Calculated properties

trigonal Zr3CN2 [#164], Ta_Zr defect (next to 3 C and 3 N), 1 in 12 by GGA-PBE (remark: doubtful: it includes the strain energy of another functional's geometry) → energy of substitution 1.1 eV
orthorhombic NbWMo(010) surface [#42], 9.0 Å film by PET-OMat-S (machine-learned potential) → γ_surf 2.7 J/m²
AuIn, (110) film, about 8 Å thick by GGA-PBE → electronic DOS in a window of about ±0.2 eV centered on the Fermi energy 0.297 states/eV per atom
cubic Zr4H7O [#215], Sc_Zr defect, 1 in 8 by GGA-PBE → energy of substitution -0.7 eV
monoclinic ordered Hf0.5Ti0.5Ge [#11] by GGA-PBEsol → shortest interatomic distance 2.577 Å
InAlS3 [R-3], Zn substituting for Al, 1 in 6 by GGA-PBE (remark: doubtful: the moment doesn't fit the electron count, so bands are partly filled on this k-mesh) → net μ_spin per cell 0.761 μB, highest spin moment of any atom 0.070 μB
orthorhombic Ti3MoN2(100) surface [#44], 8.2 Å film by GGA-PBE → workfunction 3.6 eV
trigonal ordered MgS0.75Te0.25 [#156] by GGA-PBEsol → length of lattice vector a 4.156 Å, c-axis length 13.31 Å